First-principles data

With SCAN, we obtain for TaW₂MoAs₄ in Pmm2 an E_form of -0.11 eV per atom. Calculations on Ba3InO in Pm-3m with TM yield an E_form of -1.29 eV per atom. With vdW-DF2, we obtain for Co₂AlGe₂ in P-3m1 an E_form of -0.13 eV per atom. Calculations on CaPd₂As₃P in Imm2 with revTPSS (remark: doubtful: it includes the strain energy of another functional's geometry) yield an E_form of -0.35 eV per atom. With rVV10, we obtain for BaBi₂S₄ in R-3m an E_form of -0.97 eV per atom. Calculations on NaFeO6Cl in P312 with SCAN (remark: doubtful: it includes the strain energy of another functional's geometry) yield an E_form of -0.58 eV per atom. Calculations on LaCu4In in F-43m with WC yield an E_form of -0.23 eV per atom. With PET-OMat-S (machine-learned potential), we obtain for Cs₂HgSnS₄ in C2 an E_form of -0.75 eV per atom. Calculations on Al₃P₂As in Pmn2₁ with PET-OMAD-S (machine-learned potential) yield an E_form of -0.52 eV per atom. With PET-MAD-S 1.6 (machine-learned potential), we obtain for CsRbAuP in Ama2 an E_form of -0.56 eV per atom. With BLYP, we obtain for RuNiZn2 in P4/mmm an E_form of -0.03 eV per atom. With PBEsol, we obtain for CsRbCaClI₃ in Imm2 an E_form of -1.88 eV per atom. With MACE-MPA-0 (machine-learned potential), we obtain for LaRh2Zn4 in I4/mmm an E_form of -0.42 eV per atom. Calculations on LaBiO₂Se in I4mm with RPA@r2SCAN yield an E_form of -2.18 eV per atom. Calculations on Cu₂Al₂SeS₃ in Pm with PBEsol yield an E_form of -0.62 eV per atom. Calculations on ScHf5 in P-62m with PBEsol yield an E_form of -0.02 eV per atom. With RPA@r2SCAN, we obtain for SrCO₃ in Imm2 an E_form of -2.40 eV per atom. Experimentally, SrCO3 (strontianite, Pnma) has a formation enthalpy of -1218.7 kJ/mol (298 K). Calculations on GeC₇ in P-43m with HSE06 (remark: doubtful: it includes the strain energy of another functional's geometry) yield an E_form of 0.74 eV per atom. Calculations on Ti₄In₃ in P6/mmm with HSE06 yield an E_form of -0.03 eV per atom. Calculations on Y4P3Se in I4/mmm with LAK yield an E_form of -1.89 eV per atom. Calculations on TaNiCu in P-6m2 with PBEsol yield an E_form of -0.13 eV per atom. Calculations on CdCuTeF in P4/nmm with HSE06 yield an E_form of -0.93 eV per atom. Calculations on Hf₂TiAu₉ in P-3m1 with MACE-MPA-0 (machine-learned potential) yield an E_form of -0.19 eV per atom. Calculations on Rb₂NbSeBr₄Cl in I4mm with PET-MAD-S 1.6 (machine-learned potential) yield an E_form of -1.61 eV per atom.